Calculated properties

Q: What does HSE06 give for HfGeO4 (space group C2/m, #12)?
A: The mean distance from the Hf site to its 6 nearest neighbours is 2.089 Å.

Task: estimate the PBEsol result for Hf2VCN2 (space group Cm, #8).
Answer: mean distance from the Hf site to its 6 nearest neighbours 2.263 Å

Task: estimate the rVV10 result for Hf4S5Se3 (space group Pm).
Answer: mean distance from the Hf site to its 6 nearest neighbours 2.620 Å

Q: What does r2SCAN+D3(BJ) give for HfSnSSe3 (space group Cm, #8)?
A: The mean distance from the Hf site to its 6 nearest neighbours is 2.619 Å.